First-principles data

When *AlCl₂F → *AlClF + *Cl on NiAl(100) (Al-terminated) is calculated with rev-vdW-DF2 (remark: this method missed its lab check), the activation barrier from the adsorbed reactant is 0.24 eV and the energy of the transition state relative to the gas-phase reactant is -2.50 eV.